DFT results

When the neutral O self-interstitial (O_i) in Ge1 Mg2 O6 Ti1 (space group R3) (40-atom simulation cell) is calculated with PBE, the maximum host-atom displacement is 0.628 Å.

When a substitutional O impurity at the F site (O_F) (1-fold site) in TlAlF4 (thallium tetrafluoroaluminate) (space group P4/mmm) (3.12% O substitution) is calculated with PBE, the net μ_spin per cell is 1 μ_B and the largest atomic spin magnetic moment is 0.355 μ_B.

We ran LDA on SeS (selenium monosulfide) (space group P2) (remark: doubtful) and found that its calculated largest energy gap near the Fermi level is 0.924 eV and its calculated electronic gap between occupied and empty levels is 0.924 eV.

When a thin film exposing the (001) face of Nb (niobium) (~12 Å thick, outermost Nb replaced by Ti) is calculated with PBE, the electron work function is 3.33 eV.